- MnNiPtCu (space group F-43m, No. 216): DFT-r2SCAN log moment slope with log volume 0.50, hydrostatic bulk modulus 175 GPa
- V2FePt3 (space group Cmmm): DFT-r2SCAN log moment slope with log volume 1.11, hydrostatic bulk modulus 212 GPa
- Fe2RhAu (space group P4/mmm, No. 123): DFT-r2SCAN log moment slope with log volume 0.36, hydrostatic bulk modulus 188 GPa
- Hf2ZrCo4Si4 (space group Immm, No. 71): DFT-r2SCAN log moment slope with log volume 4.07, hydrostatic bulk modulus 185 GPa
- AgRh5S8 (space group F-43m): DFT-r2SCAN log moment slope with log volume 0.13, hydrostatic bulk modulus 117 GPa
- iron digermanide (FeGe2) (space group P4/mmm, No. 123): DFT-r2SCAN log moment slope with log volume 1.72, hydrostatic bulk modulus 88.1 GPa
- Fe15Rh (space group Pm-3m, No. 221): DFT-r2SCAN log moment slope with log volume 0.45, hydrostatic bulk modulus 192 GPa
- tellurohauchecornite (BiNi9TeS8): DFT-r2SCAN log moment slope with log volume 13.0, hydrostatic bulk modulus 94.0 GPa
- TiW (space group Cmmm, No. 65): DFT-r2SCAN log moment slope with log volume 2.03, hydrostatic bulk modulus 187 GPa
- V2CoPd (space group P4/mmm, No. 123): DFT-r2SCAN log moment slope with log volume 5.85, hydrostatic bulk modulus 169 GPa
- ZrMnCo2Ir2Al2 (space group P-4m2, No. 115): DFT-r2SCAN log moment slope with log volume 0.82, hydrostatic bulk modulus 195 GPa
- Pd7Ag (space group Fm-3m, No. 225): DFT-r2SCAN log moment slope with log volume 2.53, hydrostatic bulk modulus 169 GPa
- Fe5Al4Si (space group P4/mmm, No. 123): DFT-r2SCAN log moment slope with log volume 2.56, hydrostatic bulk modulus 142 GPa
- AgCuNi2F8 (space group Cmmm, No. 65): r2SCAN+U log moment slope with log volume 0.10, hydrostatic bulk modulus 110 GPa
- TiPdIn2 (space group P4/mmm, No. 123): DFT-r2SCAN log moment slope with log volume 8.88, hydrostatic bulk modulus 108 GPa
- Sc6GaSn2 (space group P-62m, No. 189): DFT-r2SCAN log moment slope with log volume 0.11, hydrostatic bulk modulus 73.0 GPa
- V2Pd3 (space group I4/mmm, No. 139): DFT-r2SCAN log moment slope with log volume 2.61, hydrostatic bulk modulus 157 GPa
- Ta6WFe (space group I4/mmm): DFT-r2SCAN log moment slope with log volume 3.36, hydrostatic bulk modulus 210 GPa
- HfTiCo2Ir2Al2 (space group P-4m2, No. 115): DFT-r2SCAN log moment slope with log volume 1.14, hydrostatic bulk modulus 202 GPa
- V5Fe4Zn (space group P4/mmm, No. 123): DFT-r2SCAN log moment slope with log volume 1.66, hydrostatic bulk modulus 122 GPa
- Sc6Zn2CN (space group Fm-3m, No. 225): DFT-r2SCAN log moment slope with log volume 0.34, hydrostatic bulk modulus 106 GPa
- CuMnOSe (space group P4/nmm): DFT-r2SCAN log moment slope with log volume 0.06, hydrostatic bulk modulus 27.7 GPa
- TiNbV (space group P4/nmm, No. 129): DFT-r2SCAN log moment slope with log volume 2.18, hydrostatic bulk modulus 126 GPa
- WFe4Ir (space group F-43m, No. 216): DFT-r2SCAN log moment slope with log volume 1.16, hydrostatic bulk modulus 227 GPa